Computed values

1. monoclinic Na3Tl2Br5 (C2/m, no. 12), neutral V_Br defect (6-fold site), periodic cell with 30 atoms: r²SCAN mean outward shift of the defect site's first shell of neighbours -0.046 Å, largest shift of a host atom 0.376 Å
2. tetragonal ordered W0.75Mo0.25(100) surface (I4/mmm, no. 139), film thickness 11.1 Å: GGA-PBEsol surface energy 3.5 J/m2
3. tetragonal MoGa3 (P4_2/mnm, no. 136), Al_Ga defect (3-fold site), sublattice concentration 1/24: LDA (remark: doubtful: it includes the strain energy of another functional's geometry) substitution energy 0.0 eV
4. hexagonal ScZnIn(10-10) surface (P-62m, no. 189), film thickness 6.6 Å: r2SCAN+SOC theoretical band gap 0.0 eV
5. NaBiHf2O6 (Imm2), neutral Na interstitial, 30-atom cell, from the pure elements: r²SCAN formation energy 1.5 eV
6. hexagonal Mg6RhBi2(10-10) surface (P-62m, no. 189), film thickness 21.1 Å: HSE06 density of states within about 0.2 eV of the Fermi level 0.170 states/eV per atom
7. monoclinic ordered Hf0.75Ti0.25O2 (Pm, no. 6), Zr_Hf defect (site 3 of 3), sublattice concentration 1/12: HSE06 theoretical widest gap near the Fermi level 3.943 eV, theoretical gap between filled and empty levels 3.943 eV
8. monoclinic YMo2W2Cu3O12 (C2/m, no. 12): r²SCAN volume 11 Å³/atom